Calculated properties

CCSD(T) embedded in MP2 gives (CH3)(GeH3)PH bound to a mixed Si–Ge dimer on the germanium (100) surface at an applied strain of −2% a binding energy of the intact molecule of 1.53 eV, a barrier to moving the hydrogen of 0.787 eV, a binding energy of the split molecule of 2.53 eV and an energy released on splitting of 1.00 eV.

CCSD(T) embedded in MP2 predicts that AsH3 at a Si–Ge heterodimer on −2%-strained Si(100) has a binding energy of the intact molecule of 0.762 eV, a barrier to moving the hydrogen of 0.552 eV, a binding energy of the split molecule of 2.49 eV and an energy released on splitting of 1.73 eV.